DFT results

Sc3YC2Te2 in P3m1 by SevenNet-0 (machine-learned potential) -> polycrystalline shear modulus in the Voigt-Reuss-Hill approximation 49.50 GPa, E_VRH 125.5 GPa, C11 145.0 GPa, C12 61.22 GPa, C13 58.01 GPa, C33 168.6 GPa
Ir2MoTi3 in Cmmm by OFR2 -> E_form -0.78 eV atom⁻¹